With PBE, we obtain for the (11-20) surface of SiGe (P-3m1) (4.0 Å film, hydrogen-capped) a distance between the film's outermost nuclei other than H of 1.969 Å and a shortest distance between two atoms other than H of 2.352 Å.